First-principles data

bare Ru(0001) surface, reaction [C4H10O3P]H* + Hf(OtBu)4 → [C4H10O3P]Hf(OtBu)3* + tBuOH (Hf(OtBu)4 = tetrakis(tert-butoxo)hafnium) at a full inhibitor layer of butylphosphonic acid (bound by BuPO3H2 → PC4H10O3* + ½ H2; 5.7 per nm²), 1.57 nm² surface unit cell by r2SCAN+rVV10 (remark: not checked against measurements; from a constrained structure, not a true saddle; its electronic state is in doubt; the reference layer relaxed to a lower form) => TS energy relative to separated reactants 4.27 eV, activation energy from the adsorbed state 5.05 eV
amorphous Si3N4 with 4.3 NH2 and 4.3 NH per 100 Å² of surface, reaction Mo(NMe2)4 → MoC8H24N4* (in which the surface's N-Si bond parts; Mo(NMe2)4 = tetrakis(dimethylamido)molybdenum), 1.16 nm² surface unit cell by optB88-vdW//r2SCAN+rVV10 (remark: r2SCAN+rVV10 missed its lab check on barriers; a structure isn't fully relaxed; its edge-sharing tetrahedra may be unusually reactive; one patch of a glass that a learned potential made; the slab has a lower form) => TS energy relative to separated reactants 0.50 eV
(101) face of α-cristobalite (SiO2) bearing 4.9 single silanol groups per square nanometer, reaction O-H* + Ru(EtCp)2 → O-Ru(EtCp)* + EtCpH (Ru(EtCp)2 = bis(ethylcyclopentadienyl)ruthenium) at a full inhibitor layer of (dimethylamino)trimethylsilane (bound by SiMe3(NMe2) + H* → SiC3H9* + C2H7N; 2.5 per nm²), 1.63 nm² surface unit cell by rev-vdW-DF2//r2SCAN+rVV10 (remark: not checked against measurements; a higher saddle may lie on the way) => TS energy relative to separated reactants 3.21 eV, activation energy from the adsorbed state 3.76 eV
amorphous HfO2 surface with an OH density of 6.7 nm⁻², reaction [C6H5N]H* + HfCp2Me2 → [C6H5N]Hf(C5H5)2Me* + CH4 (HfCp2Me2 = bis(cyclopentadienyl)dimethylhafnium) at a full inhibitor layer of aniline (bound by aniline + OH* → C6H6N* + H2O; 4.2 per nm²), less one molecule per cell,, 1.19 nm² surface unit cell by optB88-vdW//r2SCAN+rVV10 (remark: not checked against measurements; one patch of a glass that a learned potential made) => TS energy relative to separated reactants 0.74 eV, activation energy from the adsorbed state 1.71 eV, E(adsorbed products) − E(separated reactants) -0.25 eV, reaction energy from the separated reactants to the separated products -0.94 eV
amorphous InGaZnO4 surface with an OH density of 6.9 nm⁻², reaction O-H* + Hf(NMe2)4 → O-Hf(NMe2)3* + HNMe2 (Hf(NMe2)4 = tetrakis(dimethylamido)hafnium) at a full inhibitor layer of (dimethylamino)trimethylsilane (bound by SiMe3(NMe2) + H* → SiC3H9* + C2H7N; 3.4 per nm²), 1.16 nm² surface unit cell by r2SCAN+rVV10 (remark: not checked against measurements; a surface atom is drawn up, over an unknown barrier; an unconfirmed saddle; one patch of a glass that a learned potential made; the slab has a lower form) => TS energy relative to separated reactants 1.84 eV, activation energy from the adsorbed state 2.45 eV, increase in TS energy caused by the inhibitor, relative to the uninhibited surface, each at its best site 3.82 eV
bare W(110) surface, reaction MoCl5 → MoCl4* + Cl* at a full inhibitor layer of diethyl sulfide (bound by Et2S → C2H5S* + C2H5*; 2.7 per nm²), 1.48 nm² surface unit cell by r2SCAN+rVV10 (remark: not checked against measurements; from a constrained structure, not a true saddle; the inhibitors move aside, over an unknown barrier) => TS energy relative to separated reactants -3.31 eV, activation energy from the adsorbed state 0.66 eV, increase in TS energy caused by the inhibitor, relative to the uninhibited surface, each at its best site 3.45 eV
clean (100) surface of TiN, reaction [C6H5N]H* + WF6 → [C6H5N]WF5* + HF at a full inhibitor layer of aniline (bound by aniline → C6H6N* + ½ H2; 4.5 per nm²), less one molecule per cell,, 1.78 nm² surface unit cell by rev-vdW-DF2//r2SCAN+rVV10 (remark: not checked against measurements; the top may be a constrained point on the way into the layer) => TS energy relative to separated reactants -0.08 eV
amorphous Al2O3 surface with an OH density of 7.2 nm⁻², reaction MoF6 → MoF5* + F* at a full inhibitor layer of acetic acid (bound by AcOH + OH* → C2H3O2* + H2O; 5.4 per nm²), less one molecule per cell,, 1.11 nm² surface unit cell by HSE06-D3(BJ)//r2SCAN+rVV10 (remark: not checked against measurements; one patch of a glass that a learned potential made; the reference layer relaxed to a lower form; the slab has a lower form) => TS energy relative to separated reactants 1.13 eV, activation energy from the adsorbed state 1.67 eV, increase in TS energy caused by the inhibitor, relative to the uninhibited surface, each at its best site 3.00 eV
hydroxylated ZrO2(-111) in the monoclinic phase, with 4.5 bridging OH/nm², reaction O-H* + MoO2Cl2 → O-MoO2Cl* + HCl at a full inhibitor layer of acetylacetone (enol) (bound by Hacac + OH* → C5H7O2* + H2O; 3.0 per nm²), less one molecule per cell,, 1.33 nm² surface unit cell by rev-vdW-DF2//r2SCAN+rVV10 (remark: not checked against measurements; from a constrained structure, not a true saddle; the reference layer relaxed to a lower form) => TS energy relative to separated reactants -1.34 eV, increase in TS energy caused by the inhibitor, relative to the uninhibited surface, each at its best site 0.37 eV
bare Mo(110) surface, reaction OctPO3H2 → C8H18O3P* + H* (by C-H scission; OctPO3H2 = octylphosphonic acid), 1.54 nm² surface unit cell by rev-vdW-DF2//r2SCAN+rVV10 (remark: r2SCAN+rVV10 missed its lab check on barriers) => TS energy relative to separated reactants -1.40 eV
amorphous SiOₓ with x = 1.75 (modelled as Si40O70), reaction Si-O + HF → Si-F + H-O of one molecule with one Si-O bond, at one 1.62 Å bond picked as typical, with the attacked Si bonded to 4 O, and the leaving O to 2 Si at an angle of 125° to the bond by PBE0-D3(BJ) on r2SCAN+rVV10 geometries (remark: barely checked against measurements; the glass is a bond-switching model; probably about 0.2 eV too low, to judge by coupled cluster on molecules; the attacked bond doesn't fully break) => E(TS) − E(free molecule) − E(empty glass) 0.99 eV, activation energy Ea from the lowest-energy pre-reaction state at the bond 1.38 eV
disordered RuO2 layer on Ru(0001), with 3.8 OH per nm² (a model of ruthenium's native oxide), reaction Ru(tmm)(CO)3 → Ru(tmm)(CO)2* + CO (Ru(tmm)(CO)3 = tricarbonyl(trimethylenemethane)ruthenium) at a full inhibitor layer of (dimethylamino)trimethylsilane (bound by SiMe3(NMe2) + H* → SiC3H9* + C2H7N; 2.5 per nm²), 1.57 nm² cell by r2SCAN+rVV10 (remark: not checked against measurements; a surface atom is drawn up, over an unknown barrier; from a constrained structure, not a true saddle; one patch of a glass that a learned potential made; the true top may be higher) => TS energy relative to separated reactants 1.56 eV, activation energy from the adsorbed state 2.10 eV, increase in TS energy caused by the inhibitor, relative to the uninhibited surface, each at its best site 1.23 eV
bare Cu(111) surface, reaction HfCp(NMe2)3 → C11H22HfN3* + H* (by C-H scission; HfCp(NMe2)3 = (cyclopentadienyl)tris(dimethylamido)hafnium) at a full inhibitor layer of pyridine (bound by pyridine → C5H4N* + ½ H2; 4.7 per nm²), less one molecule per cell,, 1.48 nm² surface unit cell by r2SCAN+rVV10 (remark: not checked against measurements) => TS energy relative to separated reactants 0.66 eV, activation energy from the adsorbed state 1.58 eV, increase in TS energy caused by the inhibitor, relative to the uninhibited surface, each at its best site 1.30 eV
amorphous TiO2 surface with an OH density of 4.1 nm⁻², reaction Ru(tmm)(CO)3 → Ru(tmm)(CO)2* + CO (Ru(tmm)(CO)3 = tricarbonyl(trimethylenemethane)ruthenium) at a full inhibitor layer of bis(dimethylamino)dimethylsilane (bound by SiMe2(NMe2)2 + H* → SiC4H12N* + C2H7N; 2.0 per nm²), less one molecule per cell,, 1.46 nm² surface unit cell by ωB97M-V//r2SCAN+rVV10 (remark: not checked against measurements; one patch of a glass that a learned potential made) => TS energy relative to separated reactants 0.82 eV, activation energy from the adsorbed state 1.68 eV, E(adsorbed products) − E(separated reactants) 0.42 eV, reaction energy from the separated reactants to the separated products 0.43 eV
amorphous Si44O66 (SiOₓ, x = 1.5), reaction Si-Si + NH3 → Si-NH2 + H-Si of one molecule with one Si-Si bond, for a typical Si–Si bond of 2.33 Å, with 3 O and 1 Si neighbors on the attacked atom and 1 O and 3 Si on the leaving atom, whose other bonds make angles of 104°, 108° and 114° with this bond by r2SCAN on r2SCAN+rVV10 geometries (remark: barely checked against measurements; the glass is a bond-switching model; other bonds change too; probably about 0.2 eV too low, to judge by coupled cluster on molecules; the highest of 2 saddles) => E(TS) − E(free molecule) − E(empty glass) 2.69 eV
amorphous Si4O5N2, reaction Si-O + H2O → Si-OH + H-O of one molecule with one Si-O bond, at one 1.67 Å bond picked for a low product, with the attacked Si bonded to 3 O and 1 N, and the leaving O to 2 Si at an angle of 91° to the bond by r2SCAN on r2SCAN+rVV10 geometries (remark: barely checked against measurements; a learned potential made the glass; probably about 0.2 eV too low, to judge by coupled cluster on molecules; the highest of 3 saddles) => E(TS) − E(free molecule) − E(empty glass) 0.67 eV, activation energy Ea from the lowest-energy pre-reaction state at the bond 1.15 eV
borosilicate glass with four B to 15 Si (modelled as Si30B8O72), reaction Si-O + HF → Si-F + H-O of one molecule with one Si-O bond, at one 1.62 Å bond picked for a low transition state, with the attacked Si bonded to 4 O, and the leaving O to 2 Si at an angle of 130° to the bond by r2SCAN+rVV10 (remark: barely checked against measurements; the glass is a bond-switching model; probably about 0.2 eV too low, to judge by coupled cluster on molecules; the attacked bond doesn't fully break) => E(TS) − E(free molecule) − E(empty glass) 0.57 eV, activation energy Ea from the lowest-energy pre-reaction state at the bond 1.08 eV
bare Pt(111) surface, reaction Hf(NMe2)4 → C8H23HfN4* + H* (by C-H scission; Hf(NMe2)4 = tetrakis(dimethylamido)hafnium) at a full inhibitor layer of ethanol (bound by EtOH → C2H5O* + ½ H2; 4.2 per nm²), less one molecule per cell,, 1.67 nm² surface unit cell by r2SCAN+rVV10 (remark: not checked against measurements; from a constrained structure, not a true saddle) => TS energy relative to separated reactants -1.82 eV, increase in TS energy caused by the inhibitor, relative to the uninhibited surface, each at its best site 1.70 eV
Na2Si2O5 (amorphous), reaction Na-O + H2O → Na-OH + H-O of one molecule with one Na-O bond, search over bonds of this kind, lowest result by PBE0-D3(BJ) on r2SCAN+rVV10 geometries (remark: barely checked against measurements; a learned potential made the glass; probably about 0.2 eV too low, to judge by coupled cluster on molecules; the search is unsure in glasses with a metal; not counting bonds whose product is barely a minimum; includes a lasting rearrangement of the glass) => E(TS) − E(free molecule) − E(empty glass) -0.63 eV
pristine C54-TiSi2(001), reaction [C6H6N]* + Ru(tmm)(CO)3 → [C6H6N]Ru(tmm)(CO)2* + CO (Ru(tmm)(CO)3 = tricarbonyl(trimethylenemethane)ruthenium) at a full inhibitor layer of aniline (bound by aniline → C6H6N* + H*; 4.5 per nm²), less one molecule per cell,, 1.57 nm² surface unit cell by optB88-vdW//r2SCAN+rVV10 (remark: not checked against measurements; from a constrained structure, not a true saddle; the slab has a lower form) => TS energy relative to separated reactants 2.35 eV, activation energy from the adsorbed state 3.18 eV
Hf2Si2O5N2 (amorphous), reaction Hf-N + NH3 → Hf-NH2 + H-N of one molecule with one Hf-N bond, site-averaged over 3 representative bonds by rev-vdW-DF2 on r2SCAN+rVV10 geometries (remark: barely checked against measurements; a learned potential made the glass; probably about 0.2 eV too low, to judge by coupled cluster on molecules; the search is unsure in glasses with a metal; at some sites the attacked bond doesn't fully break; at some sites a higher saddle may lie on the way; at some sites it includes a lasting rearrangement of the glass) => E(TS) − E(free molecule) − E(empty glass) 2.04 eV
bare Co(0001) surface, reaction MoOF4 → MoF4* + O*, 0.84 nm² surface unit cell by RPBE//r2SCAN+rVV10 (remark: r2SCAN+rVV10 missed its lab check on barriers; a higher saddle may lie on the way; a lower path may exist; a structure isn't fully relaxed) => TS energy relative to separated reactants 1.13 eV
amorphous WO3, OH coverage 4.1 nm⁻² (native WOx model), reaction [C4H12NSi]H* + Hf(NMe2)4 → [C4H12NSi]Hf(NMe2)3* + HNMe2 (Hf(NMe2)4 = tetrakis(dimethylamido)hafnium) at a full inhibitor layer of bis(dimethylamino)dimethylsilane (bound by SiMe2(NMe2)2 + 2 H* → SiC4H13N* + C2H7N; 2.0 per nm²), 1.46 nm² surface unit cell by ωB97M-V//r2SCAN+rVV10 (remark: not checked against measurements; a structure isn't fully relaxed; from a constrained structure, not a true saddle; one patch of a glass that a learned potential made; other bonds change too; the reference layer relaxed to a lower form) => TS energy relative to separated reactants 0.48 eV
hydrogenated amorphous silicon carbonitride (a-SiCN:H, 39 at.% H, Si36N22C28H54 cell), reaction Si-H + HCl → Si-Cl + H2 of one molecule with one Si-H bond, one representative site: d(Si–H) = 1.49 Å, attacked Si neighbors 1 H + 2 N + 1 C, leaving H neighbors 1 Si by PBE0-D3(BJ) on r2SCAN+rVV10 geometries (remark: barely checked against measurements; the glass is a bond-switching model; probably about 0.2 eV too low, to judge by coupled cluster on molecules) => E(TS) − E(free molecule) − E(empty glass) 1.35 eV, activation energy Ea from the lowest-energy pre-reaction state at the bond 1.69 eV
Cu2O(100) with 5.6 bridging OH per nm² (a model of copper's native oxide), reaction C4H9S* + H2 → BuSH + H* at a full inhibitor layer of butanethiol (bound by BuSH + OH* → C4H9S* + H2O; 5.6 per nm²), 1.43 nm² cell by ωB97M-V//r2SCAN+rVV10 (remark: r2SCAN+rVV10 missed its lab check on layers' densities and losses; a higher saddle may lie on the way) => TS energy relative to separated reactants 2.12 eV, highest energy barrier from a minimum lying on the path itself 1.61 eV
Si2N2O (amorphous), reaction Si-O + HCl → Si-Cl + H-O of one molecule with one Si-O bond, for one 1.63 Å Si–O bond selected for low transition-state energy, attacked Si coordinated by 3 O and 1 N, leaving O by 2 Si, Si–O–Si angle 122° by r2SCAN on r2SCAN+rVV10 geometries (remark: barely checked against measurements; a learned potential made the glass; probably about 0.2 eV too low, to judge by coupled cluster on molecules; the attacked bond doesn't fully break) => E(TS) − E(free molecule) − E(empty glass) 1.17 eV, activation energy Ea from the lowest-energy pre-reaction state at the bond 0.86 eV
H-containing amorphous SiOCN (11 at.% H, simulated as Si40O40N18C10H14), reaction Si-N + HCl → Si-Cl + H-N of one molecule with one Si-N bond, search over bonds of this kind, lowest result by rev-vdW-DF2 on r2SCAN+rVV10 geometries (remark: barely checked against measurements; the glass is a bond-switching model; probably about 0.2 eV too low, to judge by coupled cluster on molecules; the attacked bond doesn't fully break) => E(TS) − E(free molecule) − E(empty glass) -0.46 eV